First-principles data

At the DFT (PBEsol) level, antisite disorder in NiAl (Pm-3m) (long-range order parameter 0.00, where 1 is ordered and 0 random) (remark: the lattice partly rebuilt itself on relaxing; a cell changed shape, which a film might not allow) shows a typical nearest-neighbour Al–Al separation of 2.61 Å, a typical interatomic distance from aluminum to the closest nickel atom of 2.39 Å and a typical nearest-neighbour Ni–Ni separation of 2.48 Å.

According to DFT (PBEsol), randomly placed Ti vacancies in Ti3Al (P63/mmc) (6.2 per 100 lattice sites, or 8% of the Ti sites) has a typical nearest-neighbour Al–Al separation of 3.91 Å, a typical interatomic distance from aluminum to the closest titanium atom of 2.75 Å and a typical nearest-neighbour Ti–Ti separation of 2.78 Å.

At the DFT (PBEsol) level, a random distribution of aluminum vacancies in tetragonal AlTi (P4/mmm) (Al-site fraction 12%, overall site fraction 5.9/100) shows a typical nearest-neighbour Al–Al separation of 2.78 Å, a typical interatomic distance from aluminum to the closest titanium atom of 2.77 Å and a typical nearest-neighbour Ti–Ti separation of 2.78 Å.

At the DFT (PBEsol) level, Mo<sub>3</sub>Al with an amorphous structure (formed by rapid cooling of the melt) (remark: a learned potential made the glass) shows a typical distance from each Al atom to its closest Al neighbor of 2.67 Å, a typical nearest-neighbor distance d<sub>NN</sub> from Al sites to Mo atoms of 2.60 Å and a typical distance from each Mo atom to its closest Mo neighbor of 2.54 Å.

According to DFT (PBEsol), a random distribution of aluminum vacancies in orthorhombic AlZr (Cmcm) (Al-site fraction 12%, overall site fraction 6.2/100) has a typical nearest-neighbour Al–Al separation of 2.60 Å, a typical interatomic distance from aluminum to the closest zirconium atom of 2.83 Å and a typical nearest-neighbour Zr–Zr separation of 3.18 Å.

At the DFT (PBEsol) level, Mo<sub>65</sub>Al<sub>35</sub> with an amorphous structure (formed by rapid cooling of the melt) (remark: a learned potential made the glass) shows a typical distance from each Al atom to its closest Al neighbor of 2.63 Å, a typical nearest-neighbor distance d<sub>NN</sub> from Al sites to Mo atoms of 2.61 Å and a typical distance from each Mo atom to its closest Mo neighbor of 2.54 Å.

According to DFT (PBEsol), yttrium atoms randomly occupying aluminum lattice sites in orthorhombic AlY (Cmcm) (Al-site fraction 12%, overall site fraction 6.2/100) (remark: even the perfect host changes shape in PBEsol, so it may not keep this structure; a cell changed shape, which a film might not allow) has a typical nearest-neighbour Al–Al separation of 2.73 Å, a typical interatomic distance from aluminum to the closest yttrium atom of 3.02 Å and a typical nearest-neighbour Y–Y separation of 3.30 Å.

At the DFT (PBEsol) level, antisite disorder in HfAl (Cmcm) (long-range order parameter 0.00, where 1 is ordered and 0 random) (remark: the lattice partly rebuilt itself on relaxing; a cell changed shape, which a film might not allow) shows a typical nearest-neighbour Al–Al separation of 2.68 Å, a typical interatomic distance from aluminum to the closest hafnium atom of 2.82 Å and a typical nearest-neighbour Hf–Hf separation of 2.93 Å.

At the DFT (PBEsol) level, antisite disorder in LiAl (Fd-3m) (long-range order parameter 0.00, where 1 is ordered and 0 random) (remark: a cell changed shape, which a film might not allow) shows a typical nearest-neighbour Al–Al separation of 2.78 Å, a typical interatomic distance from aluminum to the closest lithium atom of 2.78 Å and a typical nearest-neighbour Li–Li separation of 2.78 Å.

According to DFT (PBEsol), anti-site disordering in cubic AlRh (Pm-3m) (degree of long-range order η = 0.00, 1 for perfect order, 0 for a random alloy) (remark: the lattice partly rebuilt itself on relaxing; a cell changed shape, which a film might not allow; not fully relaxed) has a typical nearest-neighbour Al–Al separation of 2.68 Å, a typical interatomic distance from aluminum to the closest rhodium atom of 2.45 Å and a typical nearest-neighbour Rh–Rh separation of 2.72 Å.

According to DFT (PBEsol), aluminum atoms randomly occupying tungsten lattice sites in cubic W (Im-3m) (concentration of 12.0 per 100 host sites) has a typical nearest-neighbour Al–Al separation of 2.94 Å, a typical interatomic distance from aluminum to the closest tungsten atom of 2.71 Å and a typical nearest-neighbour W–W separation of 2.68 Å.

At the DFT (PBEsol) level, a random distribution of rhenium vacancies in tetragonal AlRe<sub>2</sub> (I4/mmm) (Re-site fraction 9%, overall site fraction 6.2/100) shows a typical nearest-neighbour Al–Al separation of 2.87 Å, a typical interatomic distance from aluminum to the closest rhenium atom of 2.62 Å and a typical nearest-neighbour Re–Re separation of 2.56 Å.